Calculated properties

Rh₃Pd (space group No. 221) | r2SCAN (remark: doubtful) | mean magnitude of the group velocity on the Fermi surface 3.252 10⁵ m/s
GaSr₆N₅ (space group No. 193) | PET-OMAD-S (machine-learned potential) | ΔEf -0.71 eV atom⁻¹